1. Sr2LaPuO6 (strontium lanthanum plutonium oxide) [P2_1/c, #14]: r²SCAN+U net magnetic moment μ 0.00 μB per atom
2. YPdCu intermetallic [C2/m, #12]: r2SCAN unscreened Drude plasma energy 4.31 eV, minimum unscreened ħω_p over polarizations 3.92 eV, lowest plasmon frequency 9.59 eV, −Re(ε)/Im(ε) at a wavelength of 633 nm 0.07, solar absorptance α_s (opaque) 41 %, fraction of daylight transmitted by a 10-nm-thick film 29 %
3. Pd2OF3 [Pm, #6]: r2SCAN C11 101 GPa, C12 75.8 GPa, C13 80.6 GPa, C22 144 GPa, C23 86.9 GPa, C33 107 GPa
4. Ti4WAl3 intermetallic [P4/mmm, #123]: r2SCAN net spin moment μ_S from a spin-orbit calculation 0.43 μB per formula unit
5. MnRhAs2 (manganese rhodium arsenide) [Pmn2_1, #31]: r2SCAN number of 3d electrons per manganese atom in filled states 5.6, manganese 3d band centre (filled states only, Fermi level at zero) -3.33 eV, number of 4d electrons per rhodium atom in filled states 8.3, rhodium 4d band centre (filled states only, Fermi level at zero) -3.13 eV, number of 4s electrons per arsenic atom in filled states 1.7, arsenic 4s band centre (filled states only, Fermi level at zero) -11.79 eV
6. Y2ScZr [Amm2]: r2SCAN number of 4d electrons per yttrium atom in filled states 2.1, yttrium 4d band centre (filled states only, Fermi level at zero) -0.95 eV, number of 3d electrons per scandium atom in filled states 1.8, scandium 3d band centre (filled states only, Fermi level at zero) -0.76 eV, number of 4d electrons per zirconium atom in filled states 3.1, zirconium 4d band centre (filled states only, Fermi level at zero) -0.87 eV
7. FePd2 intermetallic [I4/mmm, #139]: r2SCAN wavelength of the dip in reflectivity 700 nm, R at the reflectance dip 57 %
8. CsCuZnSe2 (cesium copper zinc selenide) [Cmme, #67]: r²SCAN+rVV10 average Bader volume per Cs atom 36.2 Å^3, average Bader volume per Cu atom 18.5 Å^3, average Bader volume per Zn atom 14.0 Å^3, average Bader volume per Se atom 32.5 Å^3